Simulation summary

orthorhombic Ac2NI2Cl (space group Ibam)
functional: r2SCAN+rVV10 shifted to the HSE06 gap
onset of direct absorption at 1 per μm: 4.39 eV
calculated onset above band gap: 0.78 eV
onset of direct absorption at 10 per μm: 4.78 eV
direct absorption at 589 nm: 0.00 per μm
efficiency of an ideal solar cell 0.5 μm thick by direct absorption: 0.0 %

orthorhombic Li2NpO4 (space group Imma)
functional: r2SCAN shifted to the HSE06 gap
onset of direct absorption at 1 per μm: 4.26 eV
calculated onset above band gap: 0.80 eV
onset of direct absorption at 10 per μm: 4.88 eV
direct absorption at 589 nm: 0.00 per μm
efficiency of an ideal solar cell 0.5 μm thick by direct absorption: 0.3 %

trigonal LiLa3B2O8 (space group P-3m1)
functional: r2SCAN shifted to the HSE06 gap
onset of direct absorption at 1 per μm: 5.81 eV
calculated onset above band gap: 0.15 eV
onset of direct absorption at 10 per μm: 5.99 eV
direct absorption at 589 nm: 0.00 per μm
efficiency of an ideal solar cell 0.5 μm thick by direct absorption: 0.0 %

monoclinic Rb2CeAcS4 (space group P2/m)
functional: r2SCAN+rVV10 shifted to the HSE06 gap
onset of direct absorption at 1 per μm: 3.33 eV
calculated onset above band gap: 0.13 eV
onset of direct absorption at 10 per μm: 5.43 eV
direct absorption at 589 nm: 0.00 per μm
efficiency of an ideal solar cell 0.5 μm thick by direct absorption: 1.5 %

BiHP4O12 (space group P-1)
functional: r2SCAN shifted to the HSE06 gap with spin–orbit coupling
onset of direct absorption at 1 per μm: 5.61 eV
calculated onset above band gap: 0.03 eV
onset of direct absorption at 10 per μm: 5.61 eV
direct absorption at 589 nm: 0.00 per μm
efficiency of an ideal solar cell 0.5 μm thick by direct absorption: 0.0 %

orthorhombic CsTmSiS4 (space group P212121)
functional: r2SCAN+rVV10 shifted to the HSE06 gap
remark: 4f levels left out
onset of direct absorption at 1 per μm: 4.25 eV
calculated onset above band gap: 0.25 eV
onset of direct absorption at 10 per μm: 4.65 eV
direct absorption at 589 nm: 0.00 per μm
efficiency of an ideal solar cell 0.5 μm thick by direct absorption: 0.0 %

monoclinic C6H6CdN8O4 (space group C2/c)
functional: r2SCAN+rVV10 shifted to the HSE06 gap
onset of direct absorption at 1 per μm: 5.79 eV
calculated onset above band gap: 0.02 eV
onset of direct absorption at 10 per μm: 5.83 eV
direct absorption at 589 nm: 0.00 per μm
efficiency of an ideal solar cell 0.5 μm thick by direct absorption: 0.0 %

orthorhombic magnesium diselenite (MgSe2O5) (space group Pbcn)
functional: r2SCAN shifted to the HSE06 gap
onset of direct absorption at 1 per μm: 4.68 eV
calculated onset above band gap: 0.29 eV
onset of direct absorption at 10 per μm: 5.05 eV
direct absorption at 589 nm: 0.00 per μm
efficiency of an ideal solar cell 0.5 μm thick by direct absorption: 0.0 %

rhombohedral K5ClF4 (space group R-3m)
functional: r2SCAN shifted to the HSE06 gap
onset of direct absorption at 1 per μm: 7.09 eV
calculated onset above band gap: 1.02 eV
onset of direct absorption at 10 per μm: 8.09 eV
direct absorption at 589 nm: 0.00 per μm
efficiency of an ideal solar cell 0.5 μm thick by direct absorption: 0.0 %

weberite-type Nd3NbO7 (space group Cmcm)
functional: r2SCAN shifted to the HSE06 gap
remark: 4f levels left out
onset of direct absorption at 1 per μm: 4.64 eV
calculated onset above band gap: 0.36 eV
onset of direct absorption at 10 per μm: 4.97 eV
direct absorption at 589 nm: 0.00 per μm
efficiency of an ideal solar cell 0.5 μm thick by direct absorption: 0.0 %

monoclinic KF2 (space group C2)
functional: r2SCAN shifted to the HSE06 gap
onset of direct absorption at 1 per μm: 4.43 eV
calculated onset above band gap: 0.08 eV
onset of direct absorption at 10 per μm: 4.76 eV
direct absorption at 589 nm: 0.00 per μm
efficiency of an ideal solar cell 0.5 μm thick by direct absorption: 0.0 %

monoclinic Ca2GeS4 (space group P21)
functional: r2SCAN shifted to the HSE06 gap
onset of direct absorption at 1 per μm: 3.81 eV
calculated onset above band gap: 0.29 eV
onset of direct absorption at 10 per μm: 4.13 eV
direct absorption at 589 nm: 0.00 per μm
efficiency of an ideal solar cell 0.5 μm thick by direct absorption: 0.4 %

monoclinic ZrTeO5 (space group C2/c)
functional: r2SCAN shifted to the HSE06 gap
onset of direct absorption at 1 per μm: 5.07 eV
calculated onset above band gap: 1.39 eV
onset of direct absorption at 10 per μm: 5.68 eV
direct absorption at 589 nm: 0.00 per μm
efficiency of an ideal solar cell 0.5 μm thick by direct absorption: 0.0 %

monoclinic LiCrP2S6 (space group C2/c)
functional: r2SCAN+rVV10 shifted to the HSE06 gap
onset of direct absorption at 1 per μm: 3.11 eV
calculated onset above band gap: 0.07 eV
onset of direct absorption at 10 per μm: 3.39 eV
direct absorption at 589 nm: 0.00 per μm
efficiency of an ideal solar cell 0.5 μm thick by direct absorption: 3.5 %

KFeAlF6 (space group C2/c)
functional: r2SCAN+U shifted to the HSE06 gap
onset of direct absorption at 1 per μm: 7.84 eV
calculated onset above band gap: 3.53 eV
onset of direct absorption at 10 per μm: 8.26 eV
direct absorption at 589 nm: 0.00 per μm
efficiency of an ideal solar cell 0.5 μm thick by direct absorption: 0.0 %

triclinic GaTiF6 (space group P-1)
functional: r2SCAN+U shifted to the HSE06 gap
onset of direct absorption at 1 per μm: 5.07 eV
calculated onset above band gap: 1.82 eV
onset of direct absorption at 10 per μm: 7.83 eV
direct absorption at 589 nm: 0.00 per μm
efficiency of an ideal solar cell 0.5 μm thick by direct absorption: 0.6 %